Simulation summary

tetragonal AlNaTe₂ in I4̄2d, no. 122, fixed AgAlTe₂ cell by HSE06 hybrid DFT (remark: without LO-TO splitting) → highest zone-center phonon frequency 353 cm-1
orthorhombic AuMgLiSe₂ in Pccm, no. 49 by r2SCAN meta-GGA (remark: without LO-TO splitting) → highest zone-center phonon frequency 359 cm-1
tetragonal PbSrP in P4/nmm, no. 129, pressure: 1.5 GPa by HSE06 hybrid DFT (remark: without LO-TO splitting) → highest zone-center phonon frequency 339 cm-1
tetragonal W₃NbPt₄ in I4/mmm, no. 139 by r2SCAN meta-GGA (remark: without LO-TO splitting) → highest zone-center phonon frequency 210 cm-1